* GeSi₇ in Pm, No. 6, B atom occupying a Si lattice site (B_Si) (site 1 of 7), substituted fraction x = 1/28: LAK (remark: doubtful: it includes the strain energy of another functional's geometry) ΔE_sub 1.07 eV
* α-cristobalite silicon(IV) oxide in P4₁2₁2, No. 92, (001) facet, slab thickness = 10.7 Å: RPBE (remark: doubtful: it includes the strain energy of another functional's geometry) specific surface energy 1.81 J m-2; vs experiment: SiO2 (phase not stated): mean surface energy 0.307 J/m² (silica)
* α-trisilicon tetranitride, C atom occupying a N lattice site (C_N) (site 4 of 4), substituted fraction x = 1/16: PBE+D3 (remark: doubtful: it includes the strain energy of another functional's geometry) ΔE_sub 3.70 eV
* Cd₃Zn₃SSe₅ in P3m1, No. 156, neutral S-on-Se antisite defect (S_Se) (site 2 of 5), 36-atom host supercell, chemical potentials taken from the elemental phases: PET-OMAD-S (machine-learned potential) E_form -0.26 eV
* Ga₄AsP₃ in P4̄3m, No. 215: SevenNet-l3i5 (machine-learned potential) highest phonon frequency at q = 0 for the cell used in the calculation 321.1 1/cm, excess enthalpy over a mechanical mixture of F4̄3m GaAs and F4̄3m GaP -0.270 meV per atom
* rocksalt hafnium(III) nitride, neutral Hf vacancy (V_Hf), 54-atom supercell: DFT-PBEsol (remark: doubtful) density of electronic states g(E) within roughly 0.4 eV on either side of the Fermi level 0.245 states/eV per atom
* HfTi3O8 in Cmmm, neutral O vacancy (site 3 of 3), 24-atom cell, from the pure elements: DFT-PBEsol E_form 4.83 eV
* Hg₂ZnTe₃ in C2, No. 5, neutral interstitial O atom (Oᵢ), 24-atom supercell: r2SCANh calculated largest eigenvalue gap in the neighborhood of the Fermi level 1.277 eV, calculated E_gap (HOMO-LUMO) 1.277 eV
* Ba₂SnPbTi₄O₁₂ in Amm2, No. 38: DFT-PBE average volume per atom 14.4 Å^3/atom
* ThSi2-type BaGe2 in I41/amd: DFT-PBE (remark: doubtful: it includes the strain energy of another functional's geometry) ΔHf -0.58 eV/atom
* mercury(II) telluride, slab model of the (110) surface, ca. 7 Å thick, outermost tellurium exchanged for selenium: DFT-PBE electron affinity χ 4.89 eV
* zirconium titanate in Pmc2₁, No. 26, Cl atom occupying an O lattice site (Cl_O) (next to 2 Zr), substituted fraction x = 1/16: LDA+U calculated E_gap (HOMO-LUMO) 0.110 eV
* bcc elemental tantalum, (110) facet, slab thickness = 7.0 Å: DFT-PBEsol density of electronic states g(E) within roughly 0.2 eV on either side of the Fermi level 1.269 states/eV per atom
* SnGe₂STe₂ in Cm, No. 8, (010) facet, slab thickness = 8.4 Å: HSE06@PBE calculated bandgap 1.22 eV
* In₄GaSb₂As₃ in Cm, No. 8: DFT-PBEsol average nearest-neighbor distance around Sb (CN = 4) 2.756 Å, average nearest-neighbor distance around As (CN = 4) 2.618 Å
* β-AgMgSb, (100) facet, slab thickness = 6.7 Å: DFT-PBE workfunction 4.34 eV